DFT results

* melt-quenched amorphous InGaZnO4 (quench rate 3 K/ps), In atom (with a share of the trapped electrons; neighbours O at 2.15, 2.21, 2.22, 2.28 and 2.59 Å; nearest metal In at 2.96 Å; 1.9 Å from the defect) at an O vacancy (charge 0; the missing O was bonded to 2 In and 1 Zn; nearest metals In at 1.8 Å, In at 1.9 Å, Zn at 2.0 Å, Ga at 3.0 Å and Zn at 3.4 Å): r²SCAN (remark: a learned potential made the glass) defect-induced increase in the s-electron population of the atom's sphere 0.08